Calculated properties

With rev-vdW-DF2, we obtain for an ordered monolayer of the carboxylic acid C7H5F9O2 (R-COOH → RCOO* + H*, R = 1H,1H,2H,2H-perfluorohexyl, H* on a surface anion) on uncovered (110) surface of SnO$_2$ with the rutile structure (2.33 molecules per square nanometre, with 1 in the computational cell) (remark: this kind of calculation missed its lab check; sensitive to the slab's thickness; such changes were mostly too negative) a coating-induced work function change Δφ from the vacuum level shift under flat-band conditions of -0.82 eV.

With optB88-vdW on rev-vdW-DF2 geometries, we obtain for an ordered monolayer of the aminosilane C14H16F17NSi (O-H* + R-SiMe2(NMe2) → O-SiMe2R* + HNMe2, R = 1H,1H,2H,2H-perfluorodecyl) on hydroxylated monoclinic HfO2(001), with 7.6 bridging OH per nm² (2.53 molecules per nm², 2 per cell) (remark: this kind of calculation missed its lab check; such changes were mostly too negative) a coating-induced work function change Δφ from the vacuum level shift under flat-band conditions of 0.49 eV.

Calculations on an ordered monolayer of the amine C4H11N (R-NH2 → RNH2*, R = butyl) on bare monoclinic ZrO2(001) (2.48 molecules per nm², 2 per cell) with optB88-vdW on rev-vdW-DF2 geometries (remark: this kind of calculation missed its lab check; such changes were mostly too negative; the surface may rebuild to a lower form; includes a rearrangement of the surface) yield a coating-induced work function change Δφ from the vacuum level shift under flat-band conditions of -1.52 eV.

With optB88-vdW on rev-vdW-DF2 geometries, we obtain for an ordered monolayer of the amine C6H7N (R-NH2 → RNH2*, R = phenyl) on bare (111)-oriented palladium surface (5.09 molecules per square nanometre, with 2 in the computational cell) (remark: this kind of calculation missed its lab check; r2SCAN+rVV10's magnetism here may be an artefact; such changes were mostly too negative; noisy by about 0.05 eV; not every molecule is bonded to the surface; without spin, though the layer may be magnetic) a coating-induced work function change of -1.79 eV.

Calculations on an ordered monolayer of the alkene C12H7F17 (Si-H* + R-CH=CH2 → Si-CH2CH2R*, R = 1H,1H,2H,2H-perfluorodecyl) on Si(110), with one H on each top Si atom (2.39 molecules per nm², 1 per cell) with rev-vdW-DF2 (remark: this kind of calculation missed its lab check; such changes were mostly too negative) yield a coating-induced work function change Δφ from the vacuum level shift under flat-band conditions of -0.24 eV.

With BEEF-vdW on rev-vdW-DF2 geometries, we obtain for an ordered monolayer of the carboxylic acid C11H5F17O2 (R-COOH → RCOO* + H*, R = 1H,1H,2H,2H-perfluorodecyl, H* on a surface anion) on clean hexagonal La$_2$O$_3$(0001) (3.74 molecules per square nanometre, with 2 in the computational cell) (remark: this kind of calculation missed its lab check; such changes were mostly too negative; includes a rearrangement of the surface) a coating-induced work function change Δφ from the vacuum level shift under flat-band conditions of 1.55 eV.

Calculations on an ordered monolayer of the amine C4H11N (R-NH2 → RNH2*, R = butyl) on pristine RuO$_2$(110) (2.55 molecules per square nanometre, with 1 in the computational cell) with r2SCAN+rVV10 on rev-vdW-DF2 geometries (remark: this kind of calculation missed its lab check; r2SCAN+rVV10's magnetism here may be an artefact; such changes were mostly too negative; without spin, though the layer may be magnetic) yield a coating-induced work function change of -1.81 eV.

With BEEF-vdW on rev-vdW-DF2 geometries, we obtain for an ordered monolayer of the amine C8H19N (R-NH2 → RNH2*, R = octyl) on bare (110)-oriented tantalum surface (5.21 molecules per square nanometre, with 2 in the computational cell) (remark: this kind of calculation missed its lab check; such changes were mostly too negative) a coating-induced work function change of -3.05 eV.